With transition-state theory on HSE06-D3(BJ)//r2SCAN+rVV10, we obtain for RuO4 adsorbed on a full inhibitor layer of trimethoxy(phenyl)silane (bound by SiPh(OMe)3 + H* → SiC8H11O2* + CH4O; 2.1 per nm²) on amorphous SiO2 with 4.1 OH per nm² (1.45 nm² cell) (remark: not checked against measurements; one patch of a glass that a learned potential made; the slab has a lower form; with estimated vibrations) a Arrhenius activation energy of molecular desorption (250 °C) of 0.44 eV, a log10 of the rate constant of molecular desorption in s⁻¹ (150 °C) of 10.2, a log10 of the rate constant of molecular desorption in s⁻¹ (250 °C) of 11.2 and a log10 of the rate constant of molecular desorption in s⁻¹ (350 °C) of 11.9. Calculations on TiCl4 adsorbed on a full inhibitor layer of acetylacetone (enol) (bound by Hacac + NH2* → C5H7O2* + NH3; 3.4 per nm²), less one molecule per cell, on amorphous Si3N4 surface with 4.3 NH2 nm⁻² and 4.3 NH nm⁻² (in-plane cell area 1.16 nm²) with transition-state theory on rev-vdW-DF2//r2SCAN+rVV10 (remark: not checked against measurements; one patch of a glass that a learned potential made; the slab has a lower form; with estimated vibrations) yield a Arrhenius activation energy of molecular desorption (250 °C) of 0.91 eV, a log10 of the rate constant of molecular desorption in s⁻¹ (150 °C) of 7.4, a log10 of the rate constant of molecular desorption in s⁻¹ (250 °C) of 9.5 and a log10 of the rate constant of molecular desorption in s⁻¹ (350 °C) of 10.9. Calculations on HfCl4 adsorbed on bare Ru(0001) (1.01 nm² cell) with transition-state theory on optB88-vdW//r2SCAN+rVV10 (remark: not checked against measurements) yield a Arrhenius activation energy of molecular desorption (250 °C) of 2.27 eV, a log10 of the rate constant of molecular desorption in s⁻¹ (150 °C) of -9.9, a log10 of the rate constant of molecular desorption in s⁻¹ (250 °C) of -4.7, a log10 of the rate constant of molecular desorption in s⁻¹ (350 °C) of -1.2 and a log10 of the rate constant of molecular desorption in s⁻¹ (450 °C) of 1.3. With transition-state theory on rev-vdW-DF2//r2SCAN+rVV10, we obtain for trimethylaluminium adsorbed on a full inhibitor layer of aniline (bound by aniline + OH* → C6H6N* + H2O; 4.5 per nm²), less one molecule per cell, on amorphous Al2O3 film surface with an areal OH density of 7.2/nm² (in-plane cell area 1.11 nm²) (remark: not checked against measurements; one patch of a glass that a learned potential made; the slab has a lower form; with estimated vibrations) a Arrhenius activation energy of molecular desorption (250 °C) of 0.73 eV, a log10 of the rate constant of molecular desorption in s⁻¹ (150 °C) of 7.1, a log10 of the rate constant of molecular desorption in s⁻¹ (250 °C) of 8.8 and a log10 of the rate constant of molecular desorption in s⁻¹ (350 °C) of 9.9. Calculations on H2O adsorbed on a full inhibitor layer of acetylacetone (enol) (bound by Hacac + OH* → C5H7O2* + H2O; 2.0 per nm²) on amorphous TiO2 film surface with an areal OH density of 4.1/nm² (in-plane cell area 1.46 nm²) with transition-state theory on ωB97M-V//r2SCAN+rVV10 (remark: r2SCAN+rVV10 missed its lab check on layers' densities and losses; one patch of a glass that a learned potential made) yield a Arrhenius activation energy of molecular desorption (250 °C) of 0.52 eV, a log10 of the rate constant of molecular desorption in s⁻¹ (150 °C) of 9.6, a log10 of the rate constant of molecular desorption in s⁻¹ (250 °C) of 10.8, a log10 of the rate constant of molecular desorption in s⁻¹ (350 °C) of 11.6 and a log10 of the rate constant of molecular desorption in s⁻¹ (450 °C) of 12.2. With transition-state theory on optB88-vdW//r2SCAN+rVV10, we obtain for tricarbonyl(trimethylenemethane)ruthenium adsorbed on a full inhibitor layer of pyridine (bound by pyridine → C5H4N* + ½ H2; 4.7 per nm²), less one molecule per cell, on pristine W(110) (in-plane cell area 1.48 nm²) (remark: not checked against measurements; with estimated vibrations) a Arrhenius activation energy of molecular desorption (250 °C) of 0.64 eV, a log10 of the rate constant of molecular desorption in s⁻¹ (150 °C) of 9.9, a log10 of the rate constant of molecular desorption in s⁻¹ (250 °C) of 11.4 and a log10 of the rate constant of molecular desorption in s⁻¹ (350 °C) of 12.3. With transition-state theory on rev-vdW-DF2//r2SCAN+rVV10, we obtain for (dimethylamino)trimethylsilane adsorbed on pristine Mo(110) (in-plane cell area 1.12 nm²) (remark: this method missed its lab check on desorption) a Arrhenius activation energy of molecular desorption (250 °C) of 1.06 eV, a log10 of the rate constant of molecular desorption in s⁻¹ (150 °C) of 5.9, a log10 of the rate constant of molecular desorption in s⁻¹ (250 °C) of 8.4, a log10 of the rate constant of molecular desorption in s⁻¹ (350 °C) of 10.0 and a log10 of the rate constant of molecular desorption in s⁻¹ (450 °C) of 11.1. With transition-state theory on optB88-vdW//r2SCAN+rVV10, we obtain for bis(ethylcyclopentadienyl)ruthenium adsorbed on a full inhibitor layer of thiophene (bound by thiophene → C4H3S* + ½ H2; 3.9 per nm²), less one molecule per cell, on pristine TiN(100) (in-plane cell area 1.78 nm²) (remark: not checked against measurements; with estimated vibrations) a Arrhenius activation energy of molecular desorption (250 °C) of 1.23 eV, a log10 of the rate constant of molecular desorption in s⁻¹ (150 °C) of 3.6, a log10 of the rate constant of molecular desorption in s⁻¹ (250 °C) of 6.4 and a log10 of the rate constant of molecular desorption in s⁻¹ (350 °C) of 8.3. Calculations on MoOCl4 adsorbed on Cl-covered m-HfO2(-111) (terminal: 2.3 nm⁻², bridging: 6.9 nm⁻²) (in-plane cell area 1.31 nm²) with transition-state theory on optB88-vdW//r2SCAN+rVV10 (remark: not checked against measurements; includes the strain of a crowded layer) yield a Arrhenius activation energy of molecular desorption (250 °C) of 0.59 eV, a log10 of the rate constant of molecular desorption in s⁻¹ (150 °C) of 9.7, a log10 of the rate constant of molecular desorption in s⁻¹ (250 °C) of 11.1, a log10 of the rate constant of molecular desorption in s⁻¹ (350 °C) of 12.0 and a log10 of the rate constant of molecular desorption in s⁻¹ (450 °C) of 12.6. Calculations on methoxo(methyl)bis(methylcyclopentadienyl)hafnium adsorbed on a full inhibitor layer of 3-hexyne (bound by hexyne → C6H9* + ½ H2; 2.7 per nm²) on pristine Cu(111) (in-plane cell area 1.48 nm²) with transition-state theory on r2SCAN+rVV10 (remark: not checked against measurements; with estimated vibrations) yield a Arrhenius activation energy of molecular desorption (250 °C) of 0.61 eV, a log10 of the prefactor of molecular desorption in s⁻¹ (250 °C) of 18.8, a log10 of the rate constant of molecular desorption in s⁻¹ (150 °C) of 11.5 and a log10 of the rate constant of molecular desorption in s⁻¹ (250 °C) of 12.9. Calculations on MoCl5 adsorbed on a full inhibitor layer of (dimethylamino)trimethylsilane (bound by SiMe3(NMe2) + H* → SiC3H9* + C2H7N; 2.8 per nm²), less one molecule per cell, on Cu2O(100) with 5.6 bridging OH per 100 Å² (model for the native oxide on copper) (in-plane cell area 1.43 nm²) with transition-state theory on rev-vdW-DF2//r2SCAN+rVV10 (remark: not checked against measurements; with estimated vibrations) yield a Arrhenius activation energy of molecular desorption (400 °C) of 1.51 eV, a log10 of the rate constant of molecular desorption in s⁻¹ (250 °C) of 2.1, a log10 of the rate constant of molecular desorption in s⁻¹ (400 °C) of 5.3 and a log10 of the rate constant of molecular desorption in s⁻¹ (550 °C) of 7.4. With transition-state theory on HSE06-D3(BJ)//r2SCAN+rVV10, we obtain for bis(ethylcyclopentadienyl)ruthenium adsorbed on a full inhibitor layer of butanethiol (bound by BuSH + OH* → C4H9S* + H2O; 3.1 per nm²), less one molecule per cell, on amorphous Ta2O5 film surface with an areal OH density of 4.7/nm² (in-plane cell area 1.27 nm²) (remark: not checked against measurements; one patch of a glass that a learned potential made; the slab has a lower form; with estimated vibrations) a Arrhenius activation energy of molecular desorption (250 °C) of 1.46 eV, a log10 of the rate constant of molecular desorption in s⁻¹ (150 °C) of 0.8, a log10 of the rate constant of molecular desorption in s⁻¹ (250 °C) of 4.2 and a log10 of the rate constant of molecular desorption in s⁻¹ (350 °C) of 6.4.